| Formula | Symmetry | Method | Harmonic average of the effective mass of holes over crystal directions [mₑ] |
|---|---|---|---|
| monoclinic O8Si3Ti | C2/m, monoclinic | DFT (LDA) | 1.534 |